With PBEsol, we obtain for wurtzite AlN with Er on 41.7% of the cation sites (stress-free, one quasi-random Al28Er20N48 cell) (remark: not checked against measurements) a lattice constant a of 3.400 Å and a lattice constant c of 5.174 Å.
With r²SCAN+rVV10, we obtain for one Pt atom on suspended single-layer 1T-ZrS2 with a closest-spaced pair of V_S, one per face (transition-state structure for through-plane migration across the sheet) a distance from the sheet's mid-plane of 0.20 Å, a Bader charge of Pt of -0.99 e, a shortest Pt-Zr distance of 2.51 Å and a deformation energy of the sheet of 0.56 eV.
Calculations on the reactant complex of the gas-phase reaction Ru(C2H5)Cp(CO) + cyclo[NHSiH2NHSiH2] → RuH(cyclo[NSiH2NHSiH2])(C2H5)Cp(CO) (singlet; second reactant: a molecular model of a silazane ring of two Si; surface modeled: silicon nitride) with PW6B95-D3(BJ)//ωB97X-D3(BJ) (remark: not checked against measurements; a structure keeps a stray imaginary mode) yield an enthalpy at 298 K relative to the separated reactants of -98.9 kJ/mol.
With harmonic transition-state theory on optB88-vdW//rev-vdW-DF2, we obtain for the reaction Ni(Cp)* + O* → Ni* + cyclo[CH(O)CHCHCHCH]* on Ni(111) (remark: the same calculation in rev-vdW-DF2 missed its lab check on barriers; the path may rise further; only an estimate, as no saddle converged) a log10 of the forward rate constant in s⁻¹ (200 °C, per site at unit coverages) of -4.8, a log10 of the forward rate constant in s⁻¹ (300 °C, per site at unit coverages) of -2.0, a log10 of the forward rate constant in s⁻¹ (400 °C, per site at unit coverages) of 0.0 and a log10 of the backward rate constant in s⁻¹ (300 °C, per site at unit coverages) of 10.1.
Calculations on the reaction O(surface) + 2 HCl(g) → 2 Cl(surface) + H2O(g) on initially bare bixbyite In2O3(111), after replacing 5.1 O per nm² by 2 Cl each (1.78 nm² cell) with (RPA+rSE)@PBEsol//r²SCAN+rVV10 (remark: not checked against measurements; a rebuilt layer, which a real surface needn't reach) yield a mean reaction energy (from zero up to this coverage) of -1.66 eV.
With PBE0-D3(BJ)//ωB97X-D3(BJ), we obtain for the gas-phase dissociative ionization e⁻ + APTES → CH3CH2OSi(CH2CH2CH2)(OCH2CH3)2 + NH2⁺ + 2 e⁻ (parent molecule: (3-aminopropyl)triethoxysilane) (remark: not checked against measurements) a thermochemical threshold energy at 0 K of 14.63 eV.
Calculations on the reaction CH3N(CH3)CH2CHN(CH3)CH3* → CH3N(CH3)CH2CHN(CH2)CH3* + H* on Al/Co-terminated CoAl(110) with r²SCAN+rVV10//rev-vdW-DF2 (remark: the same calculation in rev-vdW-DF2 missed its lab check; the slab's lower magnetic state isn't used) yield an activation barrier from the adsorbed reactant of 0.43 eV.
Calculations on the reaction AlCl2(AsH3)(g) + e⁻ → AlCl2⁻(g) + AsH3(g) with CCSD(T)//ωB97X-D3(BJ) (remark: not checked against measurements) yield a thermochemical threshold energy at 0 K of -1.96 eV.
Calculations on an O vacancy near the interface of amorphous SiO2 on amorphous InGaZnO4 (3.1 Å into the amorphous InGaZnO4 from interface 2) with HSE06 (remark: one site in one model; the glass itself may hold the carrier; a lower structure may be missing; this method missed its lab check) yield a transition level above valence band of amorphous InGaZnO4 (+2/0) of 2.35 eV.
Calculations on a Cl atom (bonded to 3 F, and to N of the surface) of intact adsorbed ClF3 on amorphous Si3N4 with 4.3 NH2 and 4.3 NH per nm² (coverage 0.86 per nm²) with r²SCAN on r²SCAN+rVV10 geometries (remark: one small patch, and a learned potential made the glass; the surface is metastable, as it has a lower form; at best metastable, as a reacted form is lower; less sure, as electrons probably drifted into a level that the hole pulls down) yield a Bader charge of Cl (with the core hole, counting its charge) of 1.01 e and an adsorbate's gain of Bader electrons with the core hole (which overstates the charge transfer) of 0.65.
With B2GP-PLYP-D3(BJ)//ωB97X-D3(BJ), we obtain for gaseous SeI2 (name: selenium diiodide) (remark: not checked against measurements; probably a little low, as the bonds to iodine come out too short) a vertical electron affinity of 1.40 eV and an anion vertical detachment energy of 3.27 eV.
With HSE06, we obtain for V_O-Mg_Si in alpha-quartz SiO2 (charge -1, spin 1/2, about C1 symmetry, nucleus: O with 1 Si at 1.56 Å and 1 Mg at 1.85 Å, 3.99 Å from the atom with the most spin) a principal ¹⁷O hyperfine value (smallest in size) of -5.70 MHz, a principal ¹⁷O hyperfine value (middle in size) of -5.77 MHz, a principal ¹⁷O hyperfine value (largest in size) of -9.87 MHz and a core-polarization part of the isotropic ¹⁷O hyperfine coupling of 0.89 MHz.
Calculations on gaseous Mo(OSiH2OSiH2OH)(N(CH3)2)3 with ωB97M-V//ωB97X-D3(BJ) yield a ground-state spin multiplicity of 1.
With PBEsol on rescaled r²SCAN geometries, we obtain for H_i migration in hexagonal Os (P63/mmc, no. 194) (remark: the same calculation in r2SCAN missed its lab check on activation energies) a migration barrier for diffusion in three dimensions (without zero-point energy) of 0.79 eV and a migration barrier for diffusion in three dimensions (with zero-point energy from r2SCAN) of 0.86 eV.
Calculations on an unsupported (010) film with a thickness of 0.54 nm, made of orthorhombic PtSi (Pnma, no. 62) (conduction along [100] at 300 K, 3 atomic planes thick) with r2SCAN (remark: not checked against measurements) yield a ballistic conductance per width (Fermi level shifted by -0.2 eV) of 4.79 G₀/nm, a ballistic conductance per width (Fermi level shifted by -0.1 eV) of 4.13 G₀/nm, a ballistic conductance per width (Fermi level shifted by +0.1 eV) of 3.57 G₀/nm and a ballistic conductance per width (Fermi level shifted by +0.2 eV) of 3.68 G₀/nm.
Calculations on the gas-phase Cl-loss channel [SeCl2]⁺ → [SeCl]⁺ + Cl with ωB97M-V//ωB97X-D3(BJ) (remark: not checked against measurements) yield a dissociation energy at 0 K of 2.55 eV.